## V7Pd (I4/mmm), neutral V vacancy (next to 2 Pd and 12 V), 32-atom cell, V-rich
PET-MAD-S 1.6 (machine-learned potential) results
E_f: 2.46 eV

## MgAu5As (P4/mmm), neutral Mg vacancy, 28-atom cell, from the pure elements
hybrid DFT (HSE06) results
remark: doubtful: it includes the strain energy of another functional's geometry
E_f: 1.96 eV

## CsK2InCl6 (R3), neutral K-on-Cs antisite, 40-atom cell, from the pure elements
DFT (LDA) results
remark: doubtful: it includes the strain energy of another functional's geometry
E_f: 0.37 eV

## Al6BAs7 (No. 160), V_B (q = 0) center, 56-atom cell, from the pure elements
PET-OMat-S+D3(BJ) (machine-learned potential) results
E_f: 0.37 eV